Calculated properties

At the r²SCAN level, orthorhombic LaZr₇Si₄ (Immm, orthorhombic) (two dopants in close proximity) shows a minimum distance between the two lanthanum atoms of 2.926 Å.